First-principles data

At the r2SCAN+rVV10 level, a (011) slab of (C2H6)(CH4)(HCl)2(PCl2F) (P1) shows a surface energy of 0.07 J m-2.
According to DFT-r2SCAN, Ag2 Cd1 O4 Si1 (101) (I-4) (remark: may be polar) has a surface energy of 0.71 J m-2.
According to DFT-r2SCAN, the (210) surface of Sr2TiTaO6 (Fm-3m) has a surface energy of 1.64 J m-2.
According to r2SCAN+rVV10, Ga6 S4 Se5 (001) (Pmmn) has a surface energy of 0.13 J m-2.
At the DFT-r2SCAN level, Ga2 La2 O8 Pb1 Sr1 (001) (P21) shows a surface energy of 1.02 J m-2.
According to DFT-r2SCAN, a (101) slab of barium indium selenide (Ba5In2Se8) (Fmm2) has a surface energy of 0.30 J m-2.
At the DFT-r2SCAN level, a (101) slab of zirconium sulfide (Zr4S5) (C2/m) shows a surface energy of 0.71 J m-2.
According to DFT-r2SCAN, a (111) slab of Cu-Ga-Al compound Cu3Ga3Al4 (Im-3m) has a surface energy of 0.88 J m-2.
At the DFT-r2SCAN level, the (21-3) surface of Sc7Ti4N12 (P1) shows a surface energy of 1.30 J m-2.
According to r2SCAN+D4, a (01-12) slab of scandium aluminum carbide (ScAl2C2) (P-3m1) has a surface energy of 1.29 J m-2.
At the DFT-r2SCAN level, As1 Cu2 P1 S2 (2-1-11) (P31) (remark: may be polar) shows a surface energy of 0.52 J m-2.
According to DFT-r2SCAN, a (111) slab of Dy-Ga-Sn compound DyGaSn (Cmcm) has a surface energy of 0.85 J m-2.
According to r2SCAN+rVV10, As2 S3 Tm3 (001) (I4/mmm) has a surface energy of 0.93 J m-2.
At the DFT-r2SCAN level, As5 Pd4 Pt16 Se11 (10-2) (P1) shows a surface energy of 0.79 J m-2.
According to DFT-r2SCAN, hexagonal Fe3Sn (0001) has a surface energy of 1.50 J m-2.
At the DFT-r2SCAN level, the (310) surface of Cs3Ag (Cmcm) (remark: perhaps lowered by a distortion) shows a surface energy of 0.07 J m-2.